Computed values

vacancy-compensated Sr-doped Pca2₁ ZrO2, Sr on 3.12% of cation sites and vacancies on 1.56% of O sites, (001) thin film under +1% epitaxial strain, equal biaxial, one Zr31SrO63 SQS supercell, single-domain, Cartesian 1 along the longest lattice vector of the polar cell, 3 along +P with fluorite as the zero of polarization / DFT (LDA) (remark: not checked against measurements) / substrate-clamped piezoelectric constant d33,f in the out-of-plane direction: -5.79 pm/V
Ca and Ti co-doped wurtzite GaN (16.7% and 16.7% of cation sites, respectively), (0001) film, 0% biaxial strain, one Ga32Ca8Ti8N48 SQS, single-domain / DFT (PBEsol) (remark: the same calculation in r2SCAN+rVV10 missed its lab check) / substrate-clamped piezoelectric constant d33,f in the out-of-plane direction: 5.06 pm/V
polar orthorhombic (Pca21) ZrO2 with Al on 6.25% of the cation sites and compensating vacancies on 1.56% of the O sites, (001) film at +2% biaxial strain, one quasi-random Zr30Al2O63 cell, single domain, axis 1 the long one and 3 along the polarization as counted from fluorite / r2SCAN+rVV10 (remark: not checked against measurements; the polar phase is strongly distorted) / substrate-clamped piezoelectric constant d33,f in the out-of-plane direction: -4.58 pm/V
vacancy-compensated Mg-doped Pca2₁ Hf0.5Zr0.5O2, Mg on 3.12% of cation sites and vacancies on 1.56% of O sites, (111) thin film under -3% epitaxial strain, equal biaxial, one Zr16Hf15MgO63 SQS supercell, single-domain, Cartesian 1 along the longest lattice vector of the polar cell, 3 along +P with fluorite as the zero of polarization / r2SCAN+rVV10 (remark: not checked against measurements) / substrate-clamped piezoelectric constant d33,f in the out-of-plane direction: -4.34 pm/V